compound & system & functional & remark & log10 of the rate constant of crossing the barrier in s⁻¹ (100 °C) & log10 of the rate constant of crossing the barrier in s⁻¹ (200 °C) & log10 of the rate constant of crossing the barrier in s⁻¹ (300 °C) & log10 of the rate constant of crossing the barrier in s⁻¹ (400 °C) \\
\hline
amorphous SiO2 surface with an OH density of 4.1 nm⁻² & reaction O-H* + O-GeH3* → (O)2GeH2* + H2 (later ligand exchange; following O-H* + Ge2H6 → O-GeH3* + GeH4; the grafted Ge is bonded to one O of the surface; GeH3 = germyl), surface supercell of 1.45 nm² & transition-state theory on rev-vdW-DF2//r2SCAN+rVV10 & r2SCAN+rVV10 missed its lab check on barriers; may be largely strain; one patch of a glass that a learned potential made & -13.1 & -7.9 & -4.5 & -2.1 \\